First-principles data

crystal, case, functional, remark, F-H bond length in the transition state (breaking bond) [Å], "ν_imag of the transition state (magnitude, slab frozen) [cm^-1]", "q_ads(TS), net Bader charge [e]", E_ZPE(TS) − E_ZPE(IS) [eV]
the reaction HF* → F* + H* on Si-terminated MnP-type RhSi(011) (axes b < a < c) precovered with 10.1 F per nm², 1.58 nm² cell, rev-vdW-DF2, "the layer has a lower arrangement that the search missed; the surface itself rearranges; counts from the reactant's rearranged layer; the top may be too high, as its layer is in a higher form than the reactant's; may include a further rebuilding of the surface", 1.17, 689, -0.30, -0.16